Simulation summary

compound	space group	case	theory	remark	result
cubic AlAs	F-43m	[100] tensile test at a constant confining pressure of 4 GPa, other stresses relaxed, stress and strain measured from the hydrostatically compressed state	DFT-r2SCAN	-	tensile Cauchy stress σ at a strain of 15% 15.6 GPa; tensile Cauchy stress σ at a strain of 17.5% 18.5 GPa; tensile Cauchy stress σ at a strain of 20% 21.3 GPa; tensile Cauchy stress σ at a strain of 22.5% 23.9 GPa; tensile Cauchy stress σ at a strain of 25% 26.2 GPa
tetragonal Ti2CN	I41/amd	vacancy-mediated migration of rhenium, atomically ordered alloy, impurity substituting for titanium and paired with a vacant titanium site	PBEsol on r2SCAN geometries	the same calculation in r2SCAN missed its lab check; diffusion in real samples may be far faster	E_a for diffusion, equilibrium c_v, vs. bulk Ti 10.11 eV
amorphous oxide of Ga and Zn in the atomic ratio 1:1	-	O atom (neighbours Ga at 1.81 Å (which has 4 O), Ga at 1.81 Å (4 O), Zn at 2.07 Å (4 O); 3.29 Å from the defect) at an O vacancy (charge +2; the missing O was bonded to 2 Ga and 1 Zn; nearest metals Ga at 1.6 Å, Ga at 2.0 Å, Zn at 2.0 Å, Zn at 3.0 Å and Zn at 3.4 Å), broadening width 1 eV, energies corrected to reproduce the experimental peak in ZnO	r2SCAN with a full core hole	not checked against measurements; a learned potential made the glass; includes a lasting rearrangement of the glass	O K-edge XANES peak height (absolute cross section, peak 1 of 2) 1.19 Mb; oxygen K-edge photoabsorption cross section at peak 2 of 2 0.44 Mb
non-crystalline La2Si2O7	-	reaction Si-O + H2 → Si-H + H-O of one molecule with one Si-O bond, at a representative 1.61 Å Si–O bond, with the attacked Si coordinated by 4 O, and the leaving O by 1 Si and 2 La at 100° and 143° to that bond	r2SCAN+rVV10	barely checked against measurements; a learned potential made the glass; probably about 0.2 eV too low, to judge by coupled cluster on molecules; the search is unsure in glasses with a metal; the attacked bond doesn't fully break	barrier height ΔE‡ relative to the infinitely separated molecule and glass 2.43 eV
bare rutile TiO2(110)	-	ordered monolayer of the carboxylic acid C12H22O2 (R-COOH → RCOO* + H*, R = undec-10-enyl, H* on a surface anion)	r2SCAN+rVV10 on rev-vdW-DF2 geometries	not checked against measurements; sensitive to the slab's thickness; a small difference, which magnifies errors; at one density or more, protons moved, so the layer isn't quite the equation's product	reaction energy per additional molecule as coverage goes from 2.61 to 3.49 nm⁻² (negative if favourable) -2.2 eV
β-Si3N4(0001) (6.0 NH2/nm², 6.0 NH/nm²)	-	N atom (in C8H20N3W; bonded to C and W; one of 2 alike) of the adsorbed product of the step N-W(NtBu)2(NMe2)* + NH3 → N-W(NtBu)2(NH2)* + HNMe2 (earlier: W(NtBu)2(NMe2)2 binds at N-H and loses NMe2 as HNMe2), at a coverage of 0.67/nm²	r2SCAN ΔSCF on r2SCAN+rVV10 geometries	not checked against measurements; the product may have lower forms	core-level N 1s binding-energy shift (relative to N bonded to C and W in gaseous W(NtBu)2(NMe2)2) -0.94 eV; initial-state part of the N 1s shift (relative to N bonded to C and W in gaseous W(NtBu)2(NMe2)2) -0.18 eV; final-state (screening) part of the N 1s shift (relative to N bonded to C and W in gaseous W(NtBu)2(NMe2)2) -0.76 eV
hydroxyl-covered α-Al2O3(1-102) bearing 4.1 bridging and 4.1 terminal OH per nm²	-	Cl atom (in Cl3Si; bonded to Si; one of 3 alike) of reacted SiCl4 (split into Cl3Si (on O) and Cl (on Al)), at a coverage of 0.82/nm²	HSE06 ΔSCF on r2SCAN+rVV10 geometries	its lab check passed, but had no case like this; other products may be lower	Cl 2p3/2 core-level binding energy (CLBE, from the surface's pre-adsorption vacuum level, aligned to one measured peak) 206.05 eV
(101)-oriented SiO2 in the alpha-cristobalite phase with 4.9 surface F atoms per nm²	-	etch step (*O)2SiF2 + Cl2(g) → (*O)SiClF2 + *OCl (Cl2 breaking the Si-O back bond; once the site has reacted with 1 HF), periodic slab with a lateral area of 1.63 nm²	r2SCAN+rVV10	-	calculated electronic gap of the starting thin slab model, counting surface states 6.99 eV; calculated gap between the highest occupied and lowest unoccupied levels of the thin slab with adsorbed products, including surface states 4.04 eV
protonolysis reaction HfI4(g) + HCOOH(g) → Hf(HCOO)I3(g) + HI(g)	-	-	ωB97M-V//ωB97X-D3(BJ)	this method missed its lab check on transition metals' reaction enthalpies	enthalpy of reaction at 298 K -18.9 kJ/mol; ΔG_rxn (100 °C, 1 bar) -18.4 kJ/mol; ΔG_rxn (200 °C, 1 bar) -18.5 kJ/mol; ΔG_rxn (300 °C, 1 bar) -18.7 kJ/mol; ΔG_rxn (400 °C, 1 bar) -19.1 kJ/mol
(-111) face of bare monoclinic ZrO2	-	ordered monolayer of the phosphonic acid C11H25O4P (R-PO(OH)2 → RPO3H* + H*, R = 11-hydroxyundecyl, H* on a surface anion)	rev-vdW-DF2	not checked against measurements; a small difference, which magnifies errors; at one density or more, a proton has passed between the heads, so the equation gives their average form; at one density or more, protons moved, so the layer isn't quite the equation's product	reaction energy per additional molecule as coverage goes from 2.25 to 4.51 nm⁻² (negative if favourable) -2.8 eV
Ti atom occupying an Ta site in amorphous Ni50Ta50	-	mean across local environments, one per site	DFT-r2SCAN	not checked against measurements; a learned potential made the glass; only 2 sites gave a value; sites were chosen for an easy hop of the host's atom	dopant–vacancy pair binding energy, adjacent Ta vacancy, positive if attractive 0.09 eV; hopping barrier to a neighbouring vacant Ta site 0.13 eV
a free-standing (111) film of 6 cation layers cut from polar orthorhombic (Pca21) HfO2	-	polar axis c, with 1 × (OH⁻ added on the positive face and H⁺ added on the negative face), doped with 2 N for O and 1 O vacancy per 45 Å² cell, dopants in the outermost cation layer at the polarization's positive face	one-shot HSE06 on r2SCAN+rVV10 orbitals and geometries	not checked against measurements; includes a lasting rearrangement of the host	nitrogen incorporation energy with uptake of NH3 and release of H2O 1.878 eV per N
GaN	-	pair made of scandium replacing gallium and a vacant nitrogen site, charge -1, spin 1, about Cs symmetry, nucleus: Ga with 3 N at 1.99 to 2.01 Å, 2.89 Å from the atom with the most spin, mean of 2 alike	r2SCAN on HSE06 geometries	the ground state is unsure; the isotropic part lacks core polarization; in a test radical the isotropic part was over 25% off the all-electron value	A_iso(⁶⁹Ga) 741 MHz; b(⁶⁹Ga) (axial hf term, A∥ = a + 2b) 23.8 MHz
Mg-substituted polar orthorhombic Hf0.25Zr0.75O2 with Mg on 6.25% of cation sites and 3.12% of the O sites vacant to compensate it	-	fully relaxed at zero stress, one Zr23Hf7Mg2O62 special quasirandom structure, uniform switching path that exchanges the polar and spacer layers	HSE06 on r2SCAN+rVV10 geometries	not checked against measurements	ferroelectric switching barrier 46.1 meV per formula unit
Ru(0001), with a quarter layer of O in hcp hollows (2×2)	-	Mo atom (bonded to 4 N, and to O and Ru of the surface) of intact adsorbed Mo(NtBu)2(NMe2)2, coverage 0.57 per nm²	PBEsol ΔSCF on r2SCAN+rVV10 geometries	not checked against measurements; less sure for a transition metal in a compound	core-level Mo 3d5/2 binding-energy shift (relative to Mo bonded to 4 N in gaseous Mo(NtBu)2(NMe2)2, after adding the adsorbate-free surface's work function) -0.33 eV
step CH3CNCH2* → CH3C* + CH2N* on the θ phase of CuAl2, (101) facet, Al/Cu-terminated	-	-	harmonic transition-state theory on rev-vdW-DF2	this method missed its lab check on barriers; a lower minimum than the products' lies just after the saddle	log10 of the backward rate constant in site⁻¹ s⁻¹ at 300 °C and unit coverages 3.6
cubic Y2O3	Ia-3	aluminum replacing yttrium, defect charge +1, S = 1/2, Y position (6 × O, d_avg = 2.28 Å), ~C1 point symmetry	DD-PBE0 on HSE06 geometries	-	total spin population on the Al atoms -0.01 electrons; total spin population on the O atoms 1.03 electrons; total spin population on the Y atoms -0.03 electrons
P at the fcc Cu Σ13(320)[001] STGB	-	replacing Cu, 1.45 solute atoms per nm²	PBEsol + Landauer transport	the same calculation in r2SCAN missed its lab check on pure metals' clean boundaries; may not be converged	additional specific resistance due to the solute 0.159 fΩ m²; specific resistance 0.274 fΩ m²; average electron reflection coefficient 24.2 %; area-normalised Landauer conductance, G/A 0.8837 ×10¹⁵ S/m²
tetragonal TiSrO3	I4/mcm	gold replacing titanium, charge 0, spin 1/2, about C1 symmetry, nucleus: Au with 6 O at 1.98 to 2.15 Å, part of the defect and with the most spin	DD-PBE0 on HSE06 geometries	this charge is never the stable one; some of the distortion may be the host's own	Voronoi spin population of the atom 0.419 electrons
yttrium- and gadolinium-doped Pca2_1 ZrO2 with the two dopants on 3.12% and 3.12% of the cation sites respectively and 1.56% of the O sites vacant for charge compensation	-	fully relaxed at zero stress, one Zr30YGdO63 special quasirandom structure, uniform switching path that exchanges the polar and spacer layers	r2SCAN+rVV10	4f levels left out	volume per cation at the transition state 34.29 Å^3; calculated band-gap energy (at the transition state) 3.99 eV
cubic AlOs	Pm-3m	titanium replacing osmium	DFT-r2SCAN	not checked against measurements	defect formation energy of dissolved Ti, chemical potentials fixed by bulk Ti and bulk Os -0.26 eV
a Ga vacancy near the interface of HfO2 on GaAs(110)	-	1.1 Å into the GaAs from interface 2, the lower (110) face of GaAs against HfO2, at a site bonded to 3 As + 1 O	TASK	one site in one model; shallow levels aren't counted; includes a wider rearrangement of the stack; the defect moves or rebonds away from this site	stable charge state q at E_F = E_V (GaAs) -1 e; stable defect charge state at E_F = E_C of GaAs -3 e
AlN(0001), with NH2 on three in four of the top Al atoms and NH3 on the rest, after adsorbing 4.0 HCl per nm²	-	removal of one surface atom as NH3(g), 1.00 nm² cell	r2SCAN+rVV10	not checked against measurements; an upper bound; the polar slab has an unscreened field	lowest-energy removal cost among the sites examined, any ligands taken off the surface 0.59 eV
InGaZnO4	P2/m	Si on Ga's site next to interstitial F, with its cations ordered, net spin 2 μB at charge +2 and 1 μB at charge +1	DD-r2SCAN	the same atoms are lower as another defect; the pair isn't bound at some charges; such values missed their lab check	vertical transition energy for radiative electron capture, initial charge state +2 1.88 eV; optical ionization energy (vertical) for hole detrapping from charge +2 2.21 eV